DFT results

1. C₃H₅AgOS₂ in P2₁/c: r2SCAN+rVV10 electron m* (∥ b) 1.1 m₀, effective electron mass in the c direction 2.8 m₀
2. ZnTeO₄ in Pbcn: r2SCAN electron m* (∥ b) 0.33 m₀, effective electron mass in the c direction 0.35 m₀, effective electron mass in the a direction 0.50 m₀
3. K₃PaS₈ in I4̄2m: r2SCAN+rVV10 in-plane electron effective mass m*ab 14 m₀, effective electron mass in the c direction 10 m₀
4. GaAlP₂S₈ in P222: r2SCAN+rVV10 effective electron mass in the a direction 1.5 m₀, effective electron mass in the c direction 4.1 m₀, electron m* (∥ b) 4.4 m₀